First-principles data

[DFT-r2SCAN] Pb5CdS5Se (P3m1), -1% uniaxial strain along [0001]: average volume per atom = 25.9 Å³/atom
[DFT-PBEsol] I1 La1 O4 P2 (P4/mmm, #123): average volume per atom = 15.0 Å³/atom
[rSCAN] Ge1 Hf1 Pd1 (F-43m, #216): calculated E_gap = 0.67 eV
[DFT-HSE06] Sb1 Sc1 Se1 (I4/mmm, #139): average volume per atom = 22.9 Å³/atom
[MS0] K1 Li2 Sb1 (R3m, #160): average volume per atom = 30.3 Å³/atom
[r²SCAN+rVV10] TiIrCoGe (I-4m2), +2% uniaxial strain along [001]: energy relative to the unstrained structure = 4.194 meV/atom, σ (uniaxial, tension positive) = 5.145 GPa
[DFT-r2SCAN] Br1 Cl1 Cs2 I4 Pb2 (Amm2, #38): electron band mass = 0.21 m_e
[HSE06+D3(BJ)] Bi4S4I3Cl (P3m1): average volume per atom = 30.2 Å³/atom